DFT results

Crystal, Space group, Functional, Incompressibility [GPa]
LaNiAu2, Cmcm, GGA-PBEsol, 119